First-principles data

Compound; Space group; Theory; Bulk modulus K [GPa]; measured
As1 Ba2; R-3m; r²SCAN+rVV10; 13; -
Au1 Mg3 Pd4; Cmmm; r²SCAN; 123; -
O6 V1 Y3; Cmc2_1; r²SCAN+U; 145; -
La3Mg7Tl4; C2/m; r²SCAN; 47; -
Na4UO5; I4/m; r²SCAN+rVV10; 64; -
Ca4 Ge1 N4; P2_1/c; r²SCAN; 91; -
ZrNi2Zn3; Imm2; r²SCAN; 147; -
copper germanium telluride; Imm2; r²SCAN; 55; -
karrooite (MgTi2O5); Cmcm; r²SCAN+rVV10; 181; bulk modulus = 158 GPa (karrooite, pseudobrookite type, disordered cations, isothermal, K' fixed at 4, high-pressure X-ray diffraction)
Zn2SeS; P-4m2; r²SCAN; 71; -
Ho5PS4; I4/m; r²SCAN; 104; -
Ag1 Hf4 N3; R-3m; r²SCAN; 198; -